{"formula": "InTl3Cu4Te8", "sg": "C2, monoclinic", "xc": "hybrid DFT (HSE06)", "remark": "doubtful: it includes the strain energy of another functional's geometry", "ΔH_mix relative to CuInTe2 (I-42d) and CuTlTe2 (I-42d) [meV/atom]": 0.334}